formula; symmetry; theory; mean atomic volume [Å^3/atom]
Ti2Fe; Fd-3m; DFT-PBEsol; 14.1
SnMoS2Se2; P-3m1; r2SCAN+rVV10; 21.8